Computed values

compound, case, method, remark, result
surface reaction Mo(N(CH3)2)4(ads) → Mo(CH3NCH2)(N(CH3)2)3(ads) + H(ads) on Mo(110) at a preadsorbed B coverage of 24.0 nm⁻², A = 1.75 nm², optB88-vdW//rev-vdW-DF2, this method puts whole depositions too far uphill; the search may have missed a lower arrangement of the layer, "reaction energy relative to isolated adsorbed species, without coadsorbate interactions -1.13 eV"
O vacancy with added F near the interface of HfO2/SiO2 on Si0.75Ge0.25(001) strained to Si, "distance to interface 1: 0.1 Å, in the a-SiO2 that adjoins the (001)-oriented top surface of Si0.75Ge0.25 there", HSE06 hybrid DFT, one site in one model, "integrated spin density in charge state +1 0.00 μ_B; nearest-neighbour distance of the F atom (F–Si), q = +1 1.785 Å; IAO-based partial atomic charge on F at total charge +1 -0.47 e"
pair of neutral Ca and Cs atoms in vacuum, lowest-energy electronic state found, scalar-relativistic r²SCAN, -, energy of the next electron configuration found above the lowest at 3.5 Å separation 0.17 eV; energy of the next electron configuration found above the lowest at 3.75 Å separation 0.03 eV; energy of the next electron configuration found above the lowest at 4 Å separation 0.20 eV
CH3NH2 adsorbed on Si-terminated hexagonal MoSi2(10-11), -, r²SCAN+rVV10//rev-vdW-DF2, the same calculation in rev-vdW-DF2 missed its lab check on binding energies, "ΔG_ads (harmonic approximation, 200 °C, 10 Pa) -0.14 eV; ΔG_ads (harmonic approximation, 300 °C, 10 Pa) 0.12 eV; ΔG_ads (harmonic approximation, 400 °C, 10 Pa) 0.37 eV"